With HSE06@PBE, we obtain for W2SeTe3 (No. 156) (under biaxial strain of -2.4% in the (0001) plane) (remark: doubtful: the step to a band edge, which was taken from another method's bands, may not hold here) a calculated bandgap of 1.03 eV.